Calculated properties

Formula  Space group  Case  Theory  Result
Cs₂LiRhF₆  #164  -1% [112̄0] uniaxial strain  DD-r²SCANH  calculated smallest direct gap 7.814 eV
MgHg2Be2Te5  R3m  at 2 GPa  r²SCAN-L  calculated smallest direct gap 0.946 eV
MgAl₂SnO₆  #164  -  HSE06+D3  calculated smallest direct gap 1.652 eV; shear modulus (Hill average) 57.88 GPa; Young's modulus (Hill average) 140.8 GPa; elastic constant C11 323.2 GPa; elastic constant C12 107.1 GPa; elastic constant C13 33.54 GPa
Ag2HfBr5I  I4mm  -  M11  calculated smallest direct gap 7.508 eV; median energy of the optical transitions 13.30 eV
Cs₂HfClBr₅  #107  using the Cs₂TiClBr₅ cell parameters  HSE06  calculated smallest direct gap 4.373 eV
Sr₂GeS₄  #11  -  B3LYP  calculated smallest direct gap 3.895 eV
Rb₂ZnCl₂Br₂  #139  -  PBEsol  calculated smallest direct gap 2.979 eV
ordered Ag₂Cd₀.₅Hg₀.₅Br₄  #38  -  MN15-L  calculated smallest direct gap 1.692 eV
C5H4N2O3Se2  P-1  -  rVV10  calculated smallest direct gap 2.214 eV
CH₇P₇O₄  #7  -  rVV10  calculated smallest direct gap 1.500 eV
ordered Zn₀.₅Hg₀.₅S₀.₅Se₀.₅  #156  under biaxial strain of -4.5% in the (101̄0) plane, other dimensions fixed  evGW0@r²SCAN  calculated smallest direct gap 1.448 eV
HgGaCl₄  #2  +1.2% [100] uniaxial strain  DD-PBE0  calculated smallest direct gap 5.253 eV